Simulation summary

We ran r2SCAN+rVV10 on a parallel bilayer of BN in Ab Ab stacking (layers pressed together at 4 GPa, registry given from bottom to top, anions as capital letters) (remark: not checked against measurements) and found that its energy (enthalpy) relative to Ab Bc stacking is 63.05 meV per unit cell and its perpendicular distance between facing atomic planes of neighbouring layers is 3.293 Å.